Computed values

According to BEEF-vdW on rescaled rev-vdW-DF2 geometries, Ru in place of one Si atom in the top plane of the Mo/Si-terminated tetragonal MoSi2(110) surface (remark: the same calculation in rev-vdW-DF2 missed its lab check on pure metals) has a substitution energy of Ru for Si relative to bulk Ru and bulk Si of 0.10 eV and a segregation energy relative to the equivalent site 4.5 Å below the surface (negative if this site is favored) of -3.03 eV.